DFT results

formula, space group, system, theory, remark, result
InGaZnO4 in a low-density amorphous state at 4.75 g/cm³, -, "O atom (neighbours In at 2.10 Å (which has 5 O), In at 2.11 Å (5 O), In at 2.14 Å (4 O); 2.19 Å from the defect) at an O vacancy holding one H (charge -1; as H on metal; the missing O was bonded to 3 In; nearest metals In at 2.0 Å, In at 2.2 Å, In at 2.3 Å, Ga at 3.2 Å and Zn at 3.6 Å)", r2SCAN ΔSCF, "not checked against measurements; a learned potential made the glass; it may ionize in a larger cell; metals trap two of the electrons, and in HSE06 such forms are almost never as stable as charge +1; without the cell's charged background, about 0.2 eV higher per unit of positive charge", O 1s core-level binding energy shift relative to the O average in the defect-free film -1.27 eV
(001)Si/SiO2 structure (model no. 3), -, O atom (bonded to 1 Si at 1.53 Å; 0.0 Å from the defect's centre; 5.5 Å into the amorphous SiO2 from the interface) at an O dangling bond (backed by one Si) (charge -1; 5.5 Å into the amorphous SiO2 from the interface) in a stack, r2SCAN ΔSCF on HSE06 geometries, atoms' shifts narrowly missed their lab check; one small model of the interface, ΔEB(O 1s) referenced to the average line position inside the a-SiO2 layer without the defect -5.37 eV
bixbyite In2O3, Ia-3, "interstitial H, charge +1, atom: O with 1 H at 0.99 Å, 4 In at 2.24 to 2.68 Å and 1 O at 2.60 Å, 1.0 Å from the defect", r2SCAN ΔSCF, such values missed their lab check; r2SCAN's shift here is over 25% off that measured for like bonds, O 1s BE shift vs. pristine crystal 2.25 eV; initial-state contribution to the O 1s core-level shift relative to the perfect crystal 1.57 eV; core-hole screening component of the oxygen 1s XPS chemical shift vs. the defect-free crystal 0.68 eV
"hydroxylated hexagonal La2O3(0001), with 10.0 OH per nm²", -, "surface O atom (bonded to H and 2 La, and to Zr of the adsorbate; donating an H bond to O; 0.1 Å above the adsorbate-free surface's top heavy atom) beside the adsorbed product of the step O-H* + ZrCp(NMe2)3 → O-Zr(C5H5)(NMe2)2* + HNMe2, coverage 0.83 per nm²", PBEsol ΔSCF on r2SCAN+rVV10 geometries, "its lab check passed, but had no case like this; one of several forms of this termination; the surface is metastable, as it has a lower form; the substrate's O line converged slowly; the product may have lower forms; a little less sure, as it converged slowly", oxygen 1s core-electron binding energy shift (ΔCEBE) from the same level in the substrate 2.23 eV
non-crystalline In–Ga–Zn oxide with [In]:[Ga]:[Zn] = 1:3:2, -, "O atom (neighbours Ga at 1.94 Å (which has 4 O), Ga at 1.94 Å (4 O), Zn at 2.11 Å (4 O), In at 2.24 Å (5 O); 3.72 Å from the defect) at an O vacancy (charge +2; the missing O was bonded to 2 In, 1 Ga and 1 Zn; nearest metals Ga at 2.1 Å, In at 2.3 Å, Zn at 2.5 Å, In at 2.7 Å and Ga at 3.6 Å)", LAK ΔSCF on r2SCAN geometries, "not checked against measurements; a learned potential made the glass; includes a lasting rearrangement of the glass; without the cell's charged background, about 0.2 eV higher per unit of positive charge", O 1s core-level binding energy shift relative to the O average in the defect-free film 0.84 eV
non-crystalline In–Ga–Zn oxide with [In]:[Ga]:[Zn] = 1:1:4, -, "O atom (neighbours Ga at 1.86 Å (which has 4 O), Ga at 1.91 Å (4 O), Zn at 2.06 Å (4 O)), defect-free, quenched sample 3", r2SCAN ΔSCF, not checked against measurements; a learned potential made the glass, O 1s core-level binding energy shift relative to the O average in the defect-free film 0.23 eV
amorphous HfO2 layer between (001)-oriented TaN electrodes with an additional 4.8 oxygen atoms per square nanometre, -, O atom (bonded to 2 Ta at 2.01 to 2.09 Å and 1 Hf at 2.14 Å; 1.7 Å into the amorphous HfO2 from the electrode's outer plane) in a stack, PBEsol ΔSCF on r2SCAN geometries, "atoms' shifts narrowly missed their lab check; one small model of the interface; the stack has a lower, rebuilt form; the shift's zero is unsure by a few tenths of an eV", "ΔEB(O 1s) relative to the a-HfO2 average taken 3–5.5 Å from the metal electrode -0.31 eV; O 1s ΔBE (initial state only, vs. the a-HfO2 average taken 3–5.5 Å from the metal) 0.18 eV; core-hole screening contribution to the O 1s shift with respect to the average line in the amorphous HfO2 between 3 and 5.5 Å from the metal -0.49 eV"
pristine aluminum (111) substrate, -, "O atom (bonded to 2 H, and to Al of the surface) of intact adsorbed H2O, coverage 0.91 per nm²", r2SCAN ΔSCF on r2SCAN+rVV10 geometries, not checked against measurements, "O 1s CLS relative to O coordinated to 2 H in an isolated H2O molecule, with the pre-adsorption surface work function added -1.54 eV; O 1s binding-energy shift excluding final-state relaxation, with the pre-adsorption surface work function added (reference: O bonded to 2 H in gas-phase H2O) 2.58 eV; core-hole relaxation component of the oxygen 1s binding energy shift relative to O bonded to 2 H in an isolated H2O molecule, vacuum-aligned by adding the work function of the adsorbate-free slab -4.12 eV"